r2SCAN+rVV10 run on 2H-tantalum ditelluride finished: bulk modulus = 34 GPa
r2SCAN run on Pd2ZnAl (Fm-3m, No. 225) finished: volume = 14.0 Å³/atom